Simulation summary

Crystal  Symmetry  System  Method  Remark  Result
gas-phase reaction WCl5 → WCl4 + Cl  -  -  rev-vdW-DF2//PBE0-D3(BJ)  spin-orbit coupling is treated only roughly  reaction enthalpy at 298 K 302.4 kJ/mol
gaseous In(O)H⁺  -  doublet, cation of: hydridooxoindium  ωB97X-D3(BJ)  -  In partial atomic charge (Hirshfeld) 1.13 e; O partial atomic charge (Hirshfeld) -0.15 e; H partial atomic charge (Hirshfeld) 0.03 e; Hirshfeld spin population on the In atom 0.04; Hirshfeld spin population on the O atom 0.97; Hirshfeld spin population on the H atom -0.01
ZrO2 with the monoclinic P21/c structure, In acceptors on 6.25% of the cation sublattice, O-site vacancies (1.56%) providing charge compensation  -  stress-free, Zr30In2O63 SQS supercell, one configuration  GGA-PBEsol  not checked against measurements  ε_∞ (mean) 5.25
amorphous Al2O3 surface bearing 7.2 OH groups per nm²  -  reaction O-H* + RuCpEt(CO)2 → O-Ru(C5H5)(CO)2* + C2H6 (RuCpEt(CO)2 = dicarbonyl(cyclopentadienyl)(ethyl)ruthenium), cell footprint 1.11 nm², gas pressure set to 10 Pa  transition-state theory on HSE06-D3(BJ)//r2SCAN+rVV10  r2SCAN+rVV10 missed its lab check on sticking probabilities; includes a surface proton's move; one patch of a glass that a learned potential made; the saddle may be that of another motion; the slab has a lower form; with estimated vibrations  log10 of the net rate per site in s⁻¹ at 150 °C, ignoring competing reactions -11.4; log10 of the net rate per site in s⁻¹ at 250 °C, ignoring competing reactions -9.6; log10 of the net rate per site in s⁻¹ at 350 °C, ignoring competing reactions -8.3; log10 of the net rate per site in s⁻¹ at 450 °C, ignoring competing reactions -7.4
step in which adsorbed Ru(C2H5) and adsorbed O react to give adsorbed Ru(C2H4) and adsorbed OH on Ru(0001)  -  -  harmonic transition-state theory on RPBE//rev-vdW-DF2  -  log10(k_f/s⁻¹) at 200 °C, per site at unit coverages 1.6; log10(k_f/s⁻¹) at 300 °C, per site at unit coverages 3.5; log10(k_f/s⁻¹) at 400 °C, per site at unit coverages 4.9; log10 of the backward rate constant in site⁻¹ s⁻¹ at 300 °C and unit coverages 11.2
α-cristobalite SiO2(101) with 4.9 single silanols per nm²  -  reaction O-AlMe(OiPr)* + H → O-Al(OiPr)(CH2)* + H2 (hydrogen abstraction by a radical; following O-H* + AlMe2(OiPr) → O-AlMe(OiPr)* + CH4; the grafted Al is bonded to one O and one OH of the surface), 1.63 nm² cell  transition-state theory on ωB97M-V//r2SCAN+rVV10  not checked against measurements  lg(r/s⁻¹) per free surface site, gas → TS, 1 Torr, 100 °C 0.1; lg(r/s⁻¹) per free surface site, gas → TS, 1 Torr, 200 °C 1.1; lg(r/s⁻¹) per free surface site, gas → TS, 1 Torr, 300 °C 1.7; lg(r/s⁻¹) per free surface site, gas → TS, 1 Torr, 400 °C 2.1
wurtzite AlN(0001) capacitor with short-circuited Rh(110) electrodes  -  film: 8 cation layers, single domain, electrodes: FCC Rh strained to film, interfaces: abrupt, layer numbering: ascending in the direction of P  r2SCAN+rVV10  not checked against measurements  out-of-plane polar cation–anion displacement in cation layer 1 0.52 Å; out-of-plane polar cation–anion displacement in cation layer 2 0.57 Å; out-of-plane polar cation–anion displacement in cation layer 3 0.57 Å; out-of-plane polar cation–anion displacement in cation layer 4 0.57 Å; out-of-plane polar cation–anion displacement in cation layer 5 0.57 Å; out-of-plane polar cation–anion displacement in cation layer 6 0.57 Å
reaction Al(acac)(CH3)* → Al(acac)* + CH3* on Al/Ni-terminated NiAl(110)  -  acac: acetylacetonate  RPBE//rev-vdW-DF2  this method puts whole depositions too far uphill  energy of reaction with all species adsorbed separately 0.53 eV
palladium cobalt oxide delafossite  -  r²SCAN geometry  LAK + Boltzmann transport with a constant mean free path  the same calculation in r2SCAN missed its lab check; the mean Hall coefficient's sign depends on the scattering that is assumed; so anisotropic that a polycrystal's value can lie far from the mean; numerically unsure, as it hardly conducts in one direction  ordinary Hall effect (OHE) coefficient in a weak a-axis magnetic field at 295 K (negative for electrons) -1.33 ×10⁻¹⁰ m³/C; 295 K low-field ordinary Hall coefficient (B along c, electrons negative, holes positive) -2.44 ×10⁻¹⁰ m³/C; ordinary R_H at 295 K (low-field limit, directional average, negative if electron-like) -1.70 ×10⁻¹⁰ m³/C
H_S in free-standing monolayer 1T-PtS2  -  -  HSE  -  favored charge state with the Fermi energy at the gap centre 0.00 e; stable charge state, max. 1 e; smallest stable q (signed) -1 e
gaseous Te(tBu)F  -  name: (tert-butyl)fluorotellurium  ωB97X-D3(BJ)  -  Te partial atomic charge (Hirshfeld) 0.22 e; Hirshfeld partial charge of the t-Bu group 0.02 e; F partial atomic charge (Hirshfeld) -0.24 e
ZrCl4 on a Si(100)-(2×1) slab whose dimer atoms each carry one Cl  -  adsorbed as the whole molecule, 0.85 per square nanometre  RPBE-D3//r2SCAN+rVV10  not checked against measurements  adsorption energy E_ads (negative = exothermic) -0.29 eV
4H-carborundum  -  C-site Mg, 4H, Mg_C(k), q = +2, 2 unpaired spins, relaxed off-center, no phonon–carrier scattering, n_def = 1×10²⁰ cm⁻³, orientational average  PBEsol (partly with r2SCAN force constants) + T-matrix and Boltzmann transport  the same calculation in r2SCAN missed its lab check on dopants that give free carriers; the defect's scattering is probably a little low; leaves out scattering by the defect's spin or reorientation; may not be converged in the phonon mesh; from a small supercell, whose images affect the defect strongly  relative decrease in lattice thermal conductivity κ_L at 300 K 67 %; excess thermal resistivity at 300 K 4.8 m K/kW
Cl on O's site in amorphous In-Zn oxide (In:Zn = 1:3)  -  at an O site originally bonded to Zn at 1.95 Å, Zn at 1.98 Å, Zn at 2.01 Å, In at 2.22 Å, Fermi level at the conduction band minimum, against ½Cl2 and ½O2  DD-PBE0  a learned potential made the glass; not checked against measurements; one site in one model  formation energy in charge state +1 2.21 eV; formation energy in charge state -1 4.63 eV
clean W(110) surface  -  reaction SiH3(NSi2H6) → SiH2(NSi2H6)* + H* at a full inhibitor layer of aniline (bound by aniline → C6H6N* + ½ H2; 2.0 per nm²), less one molecule per cell,, 1.48 nm² surface unit cell  optB88-vdW//r2SCAN+rVV10  not checked against measurements  E_TS relative to the separated reactants -4.91 eV; barrier height measured from the adsorbed state 0.01 eV; increase in TS energy caused by the inhibitor, relative to the uninhibited surface, each at its best site 0.45 eV; energy of the adsorbed products relative to the separated reactants -5.26 eV
gas-phase dissociative ionization e⁻ + MeNH2 → CH2NH2⁺ + H + 2 e⁻  -  parent molecule: methylamine  CCSD(T)//ωB97X-D3(BJ)  -  0 K thermochemical threshold energy 10.16 eV
*Al(CH3)2Cl + *TaI5 → *Al(CH3)2ClI + *TaI4 on Al-terminated Al3Ta(110)  -  -  RPBE//rev-vdW-DF2  this method puts whole depositions too far uphill  energy of reaction with all species adsorbed separately -1.17 eV
IrAl  Pm-3m, #221  suspended 0.98 nm diameter [110]-oriented nanowire, 24 atoms per unit cell, composition Al12Ir12, T = 300 K, transport along the wire axis  PBEsol + non-self-consistent spin-orbit coupling on rescaled r2SCAN geometries  not checked against measurements  ballistic-limit conductance (chemical potential shift Δμ = -0.2 eV) 5.88 G₀; ballistic-limit conductance (chemical potential shift Δμ = -0.1 eV) 5.62 G₀; ballistic-limit conductance (chemical potential shift Δμ = +0.1 eV) 5.89 G₀; ballistic-limit conductance (chemical potential shift Δμ = +0.2 eV) 5.99 G₀
AlN(0001), with NH2 on three in four of the top Al atoms and NH3 on the rest  -  HfCl4 adsorbed, 1.00 nm² cell, gas at 10 Pa  transition-state theory on rev-vdW-DF2//r2SCAN+rVV10  not checked against measurements; the polar slab has an unscreened field  common logarithm of the fraction of sites occupied by the intact molecule at equilibrium at 250 °C, disregarding reactions -3.1
wurtzite GaN alloyed with Sc at 25% of the cation sites  -  film orientation (0001), -1% biaxial strain, single quasi-random Ga36Sc12N48 supercell, mono-domain  r2SCAN+rVV10  not checked against measurements  piezoelectric constant e33 1.24 C/m²; piezoelectric constant e31 -0.59 C/m²; piezoelectric constant e15 -0.34 C/m²; piezoelectric modulus e31,f of a laterally clamped film -1.12 C/m²
HF-adsorbed a-InGaZnO4 (7.7 HF/nm², initially bare surface)  -  removal of one surface atom as H2O(g), surface unit cell of 1.16 nm²  r2SCAN+rVV10  not checked against measurements; a rebuilt layer, which a real surface needn't reach; an upper bound; one patch of a glass that a learned potential made  energy cost of removal at the easiest site found, with any ligands abstracted from the surface 1.19 eV
m-hafnium dioxide  -  Hf-site Fe, overall spin moment 6 μB when the defect charge is +2, 5 μB when it is +1  HSE  the same atoms are lower as another defect; the spin is unsure; the host itself traps this carrier about as well  ε(2+/+) − E_v 0.30 eV; E_c − ε(2+/+) 5.42 eV
rutile TiO2 with 1 Ge for Ti in 8 formula units  -  (101) film clamped to the lattice of MoO2, space group P1, the ideal rutile cell's axes  GGA-PBEsol  the same calculation in PBEsol on the r2SCAN+rVV10 structure missed its lab check  high-frequency dielectric constant along a 5.83; ion-clamped dielectric constant along b 6.09; ε_∞ along c 7.79
the reaction chain-C6* → CCCCC* + C* on Si-terminated PtSi(011) (axes b < a < c)  -  chain-C6: a chain of bare carbon atoms  RPBE//rev-vdW-DF2  -  energy barrier for the surface reaction from the adsorbed initial state 2.81 eV
rutile TiO2–GeO2 with (100) superlattice ordering  -  3/3 cation-layer period, stress-free, P2/m symmetry, axes of the parent rutile cell  GGA-PBEsol  the same calculation in PBEsol on the r2SCAN+rVV10 structure missed its lab check  high-frequency dielectric constant along a 5.55; ion-clamped dielectric constant along b 5.71; ε_∞ along c 6.82
amorphous 2:1:2 indium-gallium-zinc oxide  -  In atom (neighbours O at 2.04, 2.06, 2.16 and 2.27 Å; H at 1.80 Å; nearest metal Zn at 2.78 Å; 1.8 Å from the defect) at interstitial H (charge -1; as H on metal; nearest metals In at 1.8 Å, Zn at 1.8 Å, In at 3.0 Å, Zn at 3.1 Å and Zn at 3.2 Å)  HSE06 ΔSCF on r2SCAN geometries  not checked against measurements; a learned potential made the glass; usually not the lowest form at this charge; without the cell's charged background, about 0.2 eV higher per unit of positive charge  In 3d core-level binding energy shift relative to the In average in the defect-free film -0.48 eV
titanium disilicide  Fddd, #70  vacancy-mediated migration of Sn, substitutional on the Si site, paired with V_Si, lattice parameters a < b < c  optB86b-vdW on r2SCAN geometries  not checked against measurements  solute–vacancy binding energy (positive = attractive) 0.39 eV
SiO2 on Si0.75Ge0.25(001) pseudomorphic to Si  -  Si atom (bonded to 4 O at 1.60 to 1.63 Å; 3.1 Å from the defect's centre; 1.4 Å into the amorphous SiO2 from the interface) at interstitial H (charge -1; 3.3 Å into the amorphous SiO2 from the interface) in a stack  r2SCAN ΔSCF on HSE06 geometries  atoms' shifts narrowly missed their lab check; one small model of the interface; the alloy is an ordered stand-in; a bond of the stack has broken; the frozen core made Si's shifts 12% too large in test molecules; includes this model's interface dipole  E_B(Si 2p) − ⟨E_B⟩(Si 2p inside defect-free Si0.75Ge0.25) 3.54 eV
heterobilayer with MoS2 on top of polar CuInP2S6  -  (2×2)/(1×1) heterostructure, polar layer lattice-matched by strain, upon switching its polarization from away from to toward MoS2  HSE06-D3(BJ) on r2SCAN+rVV10 geometries  not checked against measurements  Δ[φ(vacuum above) − φ(vacuum below)] 1.011 V
EtNH2 adsorbed on bare TiN(100)  -  adsorbed as the whole molecule, 0.86 per square nanometre  r2SCAN+rVV10  -  q_ads (Bader, net) 0.02 e; adsorption-induced work function change -0.59 eV
amorphous 2:1:1 indium-gallium-zinc oxide  -  O atom (bonded to 2 In and 1 Ga at 1.86 to 2.26 Å), non-defective cell, melt-quench realization 7  LAK on r2SCAN geometries  such values missed their lab check; a learned potential made the glass  ¹⁷O QCC (C_Q) 4.91 MHz
step in which adsorbed Ir(CH2CHCH2)2 and adsorbed O react to give adsorbed Ir(CH2CHCH2)(CH2CCH2) and adsorbed OH on Ir(211)  -  -  harmonic transition-state theory on r2SCAN+rVV10//rev-vdW-DF2  the same calculation in rev-vdW-DF2 missed its lab check on barriers  log10(k_f/s⁻¹) at 200 °C, per site at unit coverages -5.6; log10(k_f/s⁻¹) at 300 °C, per site at unit coverages -2.6; log10(k_f/s⁻¹) at 400 °C, per site at unit coverages -0.4; log10 of the backward rate constant in site⁻¹ s⁻¹ at 300 °C and unit coverages -4.5